At the DFT-PBE level, a (010) slab of monoclinic Bi₂Sb₂Se₃Te₃ [No. 8] (8.4 Å film) shows a mean distance to the nearest neighbour of 2.720 Å, a distance between the film's outermost nuclei of 11.10 Å and a shortest distance between two atoms of 2.570 Å.